- Mo(CO)6 adsorbed on Mo(110): rev-vdW-DF2 d_min(Mo_ads-Mo_surf) 2.73 Å, closest C(ads)–Mo(surf) contact 2.02 Å, closest O(ads)–Mo(surf) contact 2.11 Å, longest Mo–C bond in the adsorbed species 2.51 Å, longest C–O bond in the adsorbed species 1.37 Å